Y3AlO6 (Cmc21) was studied in HSE, where its calculated least direct gap equals 6.22 eV and its calculated band gap with spin-orbit coupling equals 6.07 eV. palmierite-type Pb3V2O8 was studied in HSE, where its calculated least direct gap equals 4.36 eV.